DFT results

formula; space group; system; functional; volume [Å³/atom]
monoclinic Co2CuAl3; No. 12; -3.6% biaxial strain in the (001) plane; GGA-PBE; 12.2